Nb2 O12 Pb4 Ti1 Zn1 (1 1 0) surface in Pm, no. 6; DFT-r2SCAN; specific surface energy 0.79 J/m²
Fe11 Os5 (2 1 1) surface in P4/mmm, no. 123; DFT-r2SCAN; specific surface energy 2.99 J/m²
realgar (arsenic(II) sulfide), (1 0 -4) face; r2SCAN+rVV10; specific surface energy 0.19 J/m²
As1 Be2 N3 (0 1 0) surface in Cmc2_1, no. 36; DFT-r2SCAN; specific surface energy 1.69 J/m²
Ba11 La1 O16 Sr4 (3 0 1) surface in I4/mmm, no. 139; DFT-r2SCAN; specific surface energy 0.52 J/m²
Bi2 Ge2 Se5 (0001) surface in P-3m1, no. 164; r2SCAN+rVV10; specific surface energy 0.15 J/m²
Ba2 O4 V1 (0 1 2) surface in P2_1/c, no. 14; DFT-r2SCAN; specific surface energy 0.66 J/m²
Ge1 Sc2 (1 0 2) surface in Pnma, no. 62; r2SCAN+rVV10; specific surface energy 1.59 J/m²
Nb2 Te1 (0 0 1) surface in C2/m, no. 12; r2SCAN+D4; specific surface energy 0.53 J/m²
AgAlTeS in Cc, (110) surface; r2SCAN+rVV10; specific surface energy 0.48 J/m²
Se1 Zr2 (1 0 0) surface in Pnnm, no. 58; DFT-r2SCAN; specific surface energy 1.17 J/m²
HfRhCu2 in I4/mmm, (111) surface; r2SCAN+rVV10; specific surface energy 2.39 J/m²